Calculated properties

sX-LDA run on BaSbO2Cl (space group #63), (1 0 0) facet, 11.6 Å film finished: ionization energy = 5.75 eV